(Be, Sn)-codoped w-GaN with Be on 25% and Sn on 25% of cation sites, stress-free, one quasi-random Ga24Be12Sn12N48 cell, single domain by PBEsol (remark: the same calculation in r2SCAN+rVV10 missed its lab check) -> piezo coefficient d33 4.7 pm/V, piezo coefficient d31 -2.3 pm/V, piezo coefficient d15 -2.9 pm/V, film piezoelectric modulus d33,f under substrate clamping, along c 3.30 pm/V
SiMeCl3 adsorbed on amorphous HfO2 with 6.7 OH per nm², coverage 0.84 per nm², reacted: split into SiCH3Cl2 (on O) and Cl (on Hf), 1 Si-Cl bond opened by r2SCAN+rVV10 (remark: not checked against measurements; one small patch, and a learned potential made the glass; other products may be lower) -> adsorption energy with surface reaction, referenced to the gas-phase molecule (exothermic negative) -2.03 eV
W(110) with 0.9 I per nm² on its terrace, etch step *WI3 + *I → WI4(g) (the W is an adatom, and takes I from the terrace), 1.13 nm² cell by rev-vdW-DF2//r2SCAN+rVV10 (remark: not checked against measurements; the open-shell product is less sure) -> E_des (from the most stable adsorbed form found) 7.18 eV
interface between two C11b MoSi2(110) slabs with an interlayer of 2.8 N atoms per nm², listed from the bottom up, close-packed rows parallel by RPBE (remark: the same calculation in r2SCAN missed its lab check; an idealized interface) -> minimum work of separation 2.28 J/m²
an antiparallel bilayer of SnS2 in AbC AcB stacking, sites lettered from the bottom, anions in capitals, doped by two symmetric gates, carriers at 300 K, atoms held fixed by r2SCAN+rVV10 (remark: not checked against measurements) -> fraction of free carriers localised on layer 1 from the bottom at an electron concentration of 0.3×10¹³ cm⁻² 0.41, fraction of free carriers localised on layer 2 from the bottom at an electron concentration of 0.3×10¹³ cm⁻² 0.59, fraction of free carriers localised on layer 1 from the bottom at an electron concentration of 1×10¹³ cm⁻² 0.43, fraction of free carriers localised on layer 2 from the bottom at an electron concentration of 1×10¹³ cm⁻² 0.57, fraction of free carriers localised on layer 1 from the bottom at an electron concentration of 3×10¹³ cm⁻² 0.46, fraction of free carriers localised on layer 2 from the bottom at an electron concentration of 3×10¹³ cm⁻² 0.54
InP [F-43m], in compression along [110], other stresses relaxed by r²SCAN (remark: past the first instability in r2SCAN) -> strain energy at 21% compressive strain 446.5 meV per atom, strain energy at 22% compressive strain 478.5 meV per atom
cubic SrTiO3 [Pm-3m], nickel on the titanium site by DD-RSH-CAM (remark: this charge state isn't settled) -> nearest-neighbour Ni–O distance, charge state 0 2.01 Å, Δr(Ni) from the lattice site, q = 0 0.07 Å, nearest-neighbour Ni–O distance, charge state -1 1.98 Å, Δr(Ni) from the lattice site, q = -1 0.00 Å, nearest-neighbour Ni–O distance, charge state -2 2.05 Å, Δr(Ni) from the lattice site, q = -2 0.00 Å
Ca-doped tetragonal (P42/nmc) HfO2 with Ca on 3.12% of cation sites and compensating vacancies on 1.56% of O sites, clamped to the polar phase's (111) plane at 0% biaxial strain, in its own lowest orientation, one quasi-random Hf31CaO63 cell by r2SCAN+rVV10 (remark: this method missed its lab check; the tetragonal cell is distorted, and is tetragonal only on average; linear only in small fields) -> one third of the trace of the static dielectric tensor at fixed strain 36.8, static relative permittivity perpendicular to the film plane, strain held fixed, 4-fold axis inclined about 55° to the normal 34.7, smallest principal component of the clamped static dielectric tensor 20.8, second-largest principal static permittivity at constant strain 40.4, largest principal low-frequency dielectric constant, clamped (fixed strain) 49.3